{"formula": "hydroxylated α-cristobalite SiO2(101) (single silanols, 4.9 OH/nm²)", "case": "band of the skeletal bend at N bonded to two C and Hf (mixed with the skeletal bend at Hf bonded to three N and two O; bend of OH bonded to Hf and Si; the 3rd highest in wavenumber of 3 such; one mode per cell) at the reacting site after the step O-H* + Hf(NEt2)4 → O-Hf(NEt2)3* + HNEt2, lateral cell size 1.6 nm²", "xc": "PBEsol", "remark": "not checked against measurements; the product may have lower forms", "infrared intensity (per cell, field normal to the surface) [km/mol]": 0.0}